Simulation summary

We ran r2SCAN meta-GGA on the Σ5 (310)[001] symmetric tilt coincidence-site-lattice boundary in CsCl-type NiAl with Ag occupying the Al site (replacing aluminum 1.3 Å from the grain-boundary plane, one solute atom for every 0.78 nm²) (remark: not checked against measurements) and found that its segregation energy from a substitutional site in bulk NiAl (negative if bound) is -0.70 eV.